First-principles data

compound  system  functional  remark  electric quadrupole coupling constant C_Q of the O-17 nucleus [MHz]  asymmetry parameter η of the electric field gradient tensor
low-density a-InGaZnO4 model with ρ = 4.75 g·cm⁻³  O atom (bonded to 1 In, 1 Ga and 1 Zn; to 2 In and 1 Zn without the defect; 3.87 Å from the defect) at interstitial H (charge -1; as a hydroxyl; nearest metals Ga at 2.5 Å, Zn at 2.5 Å, Ga at 2.9 Å, Zn at 2.9 Å and Zn at 3.2 Å)  r2SCAN  such values missed their lab check; a learned potential made the glass; metals trap two of the electrons, and in HSE06 such forms are almost never as stable as charge +1; includes a lasting rearrangement of the glass  5.18  0.29